Q: What does r²SCAN give for anti-NiAs-type rhodium monoboride(10$\bar{1}$0) (5.8 Å film)?
A: The work function Φ is 4.42 eV.

Q: What does HSE give for Al$_5$Co$_2$Rh$_2$Ru(010) [Cm] (4.1 Å film)?
A: The work function Φ is 4.65 eV.

Q: What does r2SCAN-L give for MgTm [Pm$\bar{3}$m]?
A: The calculated VBM–CBM gap is 0.00 eV.

Q: What does r²SCAN give for BaGa$_2$Pt [R$\bar{3}$m]?
A: The lattice constant a is 4.300 Å and the cell length c is 18.10 Å.